First-principles data

According to LAK, Al in place of N in a stack of (001) monoclinic HfO₂ between (111) TiN electrodes (electrode termination layer at interface 1, number of Ti neighbours = 6, sheet density 6.3×10¹³/cm²) (remark: one site in one model; the defect moves or rebonds away from this site; only its sign was checked against measurements) has a ΔSBH for electrons (positive = increase in effective work function) of 0.04 eV.

According to r²SCAN, a W vacancy in a stack of amorphous HfO2 between W(110) electrodes with 6.2 more O per nm² (at interface 1 in the electrode's terminating plane, bound to 2 O + 6 W, defect density 8.8×10¹³ per cm²) (remark: one site in one model; includes a wider rearrangement of the stack; only its sign was checked against measurements) has a ΔSBH for electrons (positive = increase in effective work function) of -0.06 eV.

At the r²SCAN level, substitutional Al at the Si site in an amorphous SiO₂ stack between TiN(001) electrodes with 1.7 extra O/nm² (interface 1, 2.1 Å from the electrode's outermost plane, site bonded to 1 N and 3 O, 8.6×10¹³ /cm²) (remark: one site in one model; only its sign was checked against measurements) shows a ΔSBH for electrons (positive = increase in effective work function) of 0.30 eV.

At the PBEsol level, N_i in an a-HfO₂ stack with Ti₃AlC(001) electrodes on both sides (outer atomic plane of the electrode at interface 1, 7.2·10¹³ per square centimeter) (remark: one site in one model; the oxide holds a little charge at the Fermi level; only its sign was checked against measurements) shows a ΔSBH for electrons (positive = increase in effective work function) of 0.03 eV.

According to PBEsol, interstitial O in a stack of amorphous SiO2 between Pt(111) electrodes (2.0 Å from the electrode's outer plane at interface 1, 9.9×10¹³ per cm²) (remark: one site in one model; only its sign was checked against measurements) has a ΔSBH for electrons (positive = increase in effective work function) of 0.30 eV.

According to PBEsol, substitutional N on the O site in the TiN(001)/m-ZrO₂(010)/TiN(001) MIM stack, O-rich by 5.5 per nm² (interface 1, 0.7 Å from the electrode's outermost plane, site bonded to 1 Ti and 2 Zr, 9.2×10¹³ /cm²) (remark: one site in one model; the defect moves or rebonds away from this site; includes another atom's leaving its site; includes a wider rearrangement of the stack; only its sign was checked against measurements) has a ΔSBH for electrons (positive = increase in effective work function) of 0.02 eV.

At the LAK level, interstitial Cl in a metal/insulator/metal stack of amorphous SiO₂ between Ru(0001) electrodes, with 1.1 more O per nm² (N = 10.5×10¹³ cm⁻², 1.9 Å from the electrode's outermost plane at interface 1) (remark: one site in one model; only its sign was checked against measurements) shows a ΔSBH for electrons (positive = increase in effective work function) of -0.02 eV.

At the LAK level, interstitial O in a stack of monoclinic HfO2(010) between Mo(110) electrodes (1.4 Å from the electrode's outer plane at interface 2, 9.4×10¹³ per cm²) (remark: one site in one model; only its sign was checked against measurements) shows a ΔSBH for electrons (positive = increase in effective work function) of 0.10 eV.

According to HSE06, oxygen interstitial in an platinum(111)/amorphous HfO₂/platinum(111) stack (N = 9.9×10¹³ cm⁻², inside the electrode at 2.9 Å from interface 1) (remark: one site in one model; run without spin; only its sign was checked against measurements) has a ΔSBH for electrons (positive = increase in effective work function) of -0.01 eV.

According to LAK, the O vacancy in TiN(001)/a-Ta₂O₅/TiN(001) (interface 1, 2.1 Å from the electrode's outermost plane, site bonded to 2 Ta and 1 Ti, 8.6×10¹³ /cm²) (remark: one site in one model; the oxide holds a little charge at the Fermi level; only its sign was checked against measurements) has a ΔSBH for electrons (positive = increase in effective work function) of -0.15 eV.

At the PBEsol level, interstitial O in a stack of amorphous HfO2 and amorphous SiO2 between TiN(001) electrodes with 1.7 more O per nm² (2.0 Å from the electrode's outer plane at interface 1 (with the amorphous HfO2), 8.6×10¹³ per cm²) (remark: one site in one model; the defect moves or rebonds away from this site; includes a wider rearrangement of the stack; only its sign was checked against measurements) shows a ΔSBH for electrons (positive = increase in effective work function) of 0.34 eV.

According to LAK, an O-vacancy defect in an electrode/orthorhombic Hf₀.₅Zr₀.₅O₂/electrode sandwich (both electrodes TiN(111), extra O: 5.6 atoms nm⁻²) (6.3×10¹³ defects/cm² in orthorhombic Hf₀.₅Zr₀.₅O₂, on sites bonded to 2 Hf and 2 Zr, 4.1 Å from the electrode's outermost atomic layer at interface 1) (remark: one site in one model; another form of the defect shifts it differently; the oxide holds a little charge at the Fermi level; only its sign was checked against measurements) has a ΔSBH for electrons (positive = increase in effective work function) of 0.37 eV.

According to r²SCAN, N on O's site in a stack of orthorhombic Hf0.5Zr0.5O2 between W(001) electrodes with 6.0 more O per nm² (interface 2, 1.3 Å from the electrode's outermost plane, site bonded to 1 Hf and 2 W, 7.5×10¹³ /cm²) (remark: one site in one model; only its sign was checked against measurements) has a ΔSBH for electrons (positive = increase in effective work function) of 0.05 eV.

At the LAK level, the Al site occupied by Mg in a stack of amorphous Al₂O₃ between two Mo(110) contacts with an extra 6.2 O per nm² (site 2.5 Å from the electrode's outer plane (interface 1), 5 O neighbours, 8.9×10¹³ /cm²) (remark: one site in one model; only its sign was checked against measurements) shows a ΔSBH for electrons (positive = increase in effective work function) of 0.33 eV.

At the HSE06 level, the C_O substitution in the Mo(110)/amorphous SiO₂/Mo(110) sandwich containing 1.8 extra O per nm² (interface 1, 1.4 Å from the electrode's outermost plane, site bonded to 2 Mo and 1 Si, 8.9×10¹³ /cm²) (remark: one site in one model; includes a wider rearrangement of the stack; only its sign was checked against measurements) shows a ΔSBH for electrons (positive = increase in effective work function) of 0.10 eV.

According to LAK, F on O's site in a stack of amorphous ZrO₂ between Pt(111) electrodes (interface 1, 2.4 Å from the electrode's outermost plane, site bonded to 1 Pt and 3 Zr, 9.9×10¹³ /cm²) (remark: one site in one model; includes a wider rearrangement of the stack; another form of the defect shifts it differently; run without spin; only its sign was checked against measurements) has a ΔSBH for electrons (positive = increase in effective work function) of -0.03 eV.

According to PBEsol, interstitial N in a stack of amorphous Al2O3 between TiN(001) electrodes (1.7 Å from the electrode's outer plane at interface 1, 8.6×10¹³ per cm²) (remark: one site in one model; includes a wider rearrangement of the stack; another form of the defect shifts it differently; only its sign was checked against measurements) has a ΔSBH for electrons (positive = increase in effective work function) of 0.46 eV.

At the LAK level, V_O in TaN(001)/a-HfO₂/TaN(001) with 4.8×10¹⁴ cm⁻² extra O (in a-HfO₂, 3.8 Å from the outermost atomic plane of the electrode at interface 2, coordinated by 3 Hf, 8.0×10¹³ cm⁻²) (remark: one site in one model; includes a wider rearrangement of the stack; only its sign was checked against measurements) shows a ΔSBH for electrons (positive = increase in effective work function) of -0.23 eV.

At the HSE06 level, N on O's site in a stack of amorphous Al₂O₃ between Ru(0001) electrodes (interface 1, 1.4 Å from the electrode's outermost plane, site bonded to 2 Al and 1 Ru, 10.5×10¹³ /cm²) (remark: one site in one model; the defect moves or rebonds away from this site; run without spin; only its sign was checked against measurements) shows a ΔSBH for electrons (positive = increase in effective work function) of -0.19 eV.

According to PBEsol, C on O's site in a stack of amorphous SiO2 between TaN(001) electrodes with 4.0 more O per nm² (2.3 Å from the electrode's outer plane at interface 1, at a site bonded to 1 Si + 1 Ta, 8.0×10¹³ per cm²) (remark: one site in one model; only its sign was checked against measurements) has a ΔSBH for electrons (positive = increase in effective work function) of 0.19 eV.

At the LAK level, oxygen interstitial in an platinum(111)/amorphous Al₂O₃/platinum(111) stack (N = 9.9×10¹³ cm⁻², inside the electrode at 3.9 Å from interface 1) (remark: one site in one model; includes a wider rearrangement of the stack; another form of the defect shifts it differently; run without spin; only its sign was checked against measurements) shows a ΔSBH for electrons (positive = increase in effective work function) of 0.12 eV.

According to r²SCAN, substitutional Ta on the Hf site in the TaC(001)/m-HfO₂(001)/TaC(001) metal–insulator–metal stack (3.3 Å from the electrode's outer plane at interface 1, in the monoclinic HfO2, at a site bonded to 1 C + 5 O, 7.5×10¹³ per cm²) (remark: one site in one model; the defect moves or rebonds away from this site; includes another atom's leaving its site; includes a wider rearrangement of the stack; another form of the defect shifts it differently; only its sign was checked against measurements) has a ΔSBH for electrons (positive = increase in effective work function) of 0.67 eV.